Computed values

When rhombohedral Y8ZnP3Te4 (R-3m, rhombohedral) is calculated with r2SCAN+rVV10, the absorptive part of the interband relative permittivity at 0.5 eV is 43, the absorptive part of the interband relative permittivity at 0.75 eV is 30, the absorptive part of the interband relative permittivity at 1 eV is 17, the absorptive part of the interband relative permittivity at 1.25 eV is 9.6, the absorptive part of the interband relative permittivity at 1.5 eV is 5.6 and the absorptive part of the interband relative permittivity at 2 eV is 4.7. When tetragonal SrGdFe4C4 (P4/mmm, tetragonal) is calculated with r2SCAN, the absorptive part of the interband relative permittivity at 0.5 eV is 40, the absorptive part of the interband relative permittivity at 0.75 eV is 35, the absorptive part of the interband relative permittivity at 1 eV is 27, the absorptive part of the interband relative permittivity at 1.25 eV is 20, the absorptive part of the interband relative permittivity at 1.5 eV is 20 and the absorptive part of the interband relative permittivity at 2 eV is 15. When trigonal LaPdSbH (P3m1, trigonal) is calculated with r2SCAN, the absorptive part of the interband relative permittivity at 3 eV is 11 and the absorptive part of the interband relative permittivity at 5 eV is 8.7. We ran r2SCAN on cubic Sc2ZnIn (Fm-3m, cubic) and found that its absorptive part of the interband relative permittivity at 0.5 eV is 26, its absorptive part of the interband relative permittivity at 0.75 eV is 10, its absorptive part of the interband relative permittivity at 1 eV is 17, its absorptive part of the interband relative permittivity at 1.25 eV is 34, its absorptive part of the interband relative permittivity at 1.5 eV is 28 and its absorptive part of the interband relative permittivity at 2 eV is 21. We ran r2SCAN on Ti5Ni4Ru (P4/mmm) and found that its absorptive part of the interband relative permittivity at 3 eV is 25 and its absorptive part of the interband relative permittivity at 5 eV is 11. When Mg3CoAl3Ge2 (P-62m) is calculated with r2SCAN, the absorptive part of the interband relative permittivity at 0.5 eV is 17, the absorptive part of the interband relative permittivity at 0.75 eV is 8.4, the absorptive part of the interband relative permittivity at 1 eV is 7.3, the absorptive part of the interband relative permittivity at 1.25 eV is 8.5, the absorptive part of the interband relative permittivity at 1.5 eV is 22 and the absorptive part of the interband relative permittivity at 2 eV is 29. We ran r2SCAN on tetragonal V4W5Cr (P4/mmm, tetragonal) and found that its absorptive part of the interband relative permittivity at 0.5 eV is 46, its absorptive part of the interband relative permittivity at 0.75 eV is 29, its absorptive part of the interband relative permittivity at 1 eV is 33, its absorptive part of the interband relative permittivity at 1.25 eV is 33, its absorptive part of the interband relative permittivity at 1.5 eV is 28 and its absorptive part of the interband relative permittivity at 2 eV is 26. When rhombohedral BaCa2Zn2Sn2 (R-3m, rhombohedral) is calculated with r2SCAN, the absorptive part of the interband relative permittivity at 0.5 eV is 1.8, the absorptive part of the interband relative permittivity at 0.75 eV is 5.9, the absorptive part of the interband relative permittivity at 1 eV is 12, the absorptive part of the interband relative permittivity at 1.25 eV is 19, the absorptive part of the interband relative permittivity at 1.5 eV is 17 and the absorptive part of the interband relative permittivity at 2 eV is 25.